Computed values

crystal & functional & remark & E$_{th}$ (thermochemical, 0 K) [eV] \\
\hline
TiF$_{3}$⁻ formation through loss of neutral NH$_{2}$ in DEA to gaseous TiF$_{3}$(NH$_{2}$) & r²SCAN-D4//ωB97X-D3(BJ) & not checked against measurements & 2.80 \\
the gas-phase ion-pair formation e⁻ + Ti(OEt) → Ti⁺ + OEt⁻ + e⁻ & PBE0-D3(BJ)//ωB97X-D3(BJ) & not checked against measurements; a ground state's spin is unsure & 9.05 \\
IrOF$_{2}$ + O⁺ + 2e⁻ channel in the electron ionization of gas-phase IrO$_{2}$F$_{2}$ & CCSD(T)//ωB97X-D3(BJ) & not checked against measurements; some of this molecule's thresholds have a large triples correction & 16.68 \\
gas-phase dissociative electron attachment e⁻ + GaMe(OH2) → Ga(OH2) + CH3⁻ & r²SCAN-D4//ωB97X-D3(BJ) & not checked against measurements & 2.62 \\
the gas-phase ion-pair formation e⁻ + SbFBr → SbBr⁺ + F⁻ + e⁻ & B2GP-PLYP-D3(BJ)//ωB97X-D3(BJ) & not checked against measurements & 9.10 \\
gas-phase ion-pair formation e⁻ + FeCpH(CO) → FeH(CO)⁺ + Cp⁻ + e⁻ & ωB97M-V//ωB97X-D3(BJ) & not checked against measurements & 9.00 \\
TiO⁺ + Br + 2e⁻ channel in electron ionization of gaseous TiOBr & ωB97M-V//ωB97X-D3(BJ) & not checked against measurements & 10.79 \\
the gas-phase dissociative electron attachment e⁻ + SrBr2 → SrBr⁻ + Br & r²SCAN-D4//ωB97X-D3(BJ) & not checked against measurements & 3.33 \\
the gas-phase ion-pair formation e⁻ + ZnEt(SiMe3) → Zn(SiMe3)⁺ + C2H5⁻ + e⁻ & r²SCAN-D4//ωB97X-D3(BJ) & not checked against measurements & 8.95 \\
gas-phase dissociative electron attachment e⁻ + SeMe(NCO) → Se(NCO) + CH3⁻ & PBE0-D3(BJ)//ωB97X-D3(BJ) & not checked against measurements & 2.65 \\
polar dissociation of an isolated SiF$_{3}$Br molecule to SiF$_{3}$⁺ and Br⁻ by electron impact & r²SCAN-D4//ωB97X-D3(BJ) & not checked against measurements & 10.10 \\
gas-phase dissociative attachment (e + Rh(N$_{2}$) → N$_{2}$ + Rh⁻) & PBE0-D3(BJ)//ωB97X-D3(BJ) & not checked against measurements; an atom's spin-orbit lowering may be too small & -0.04 \\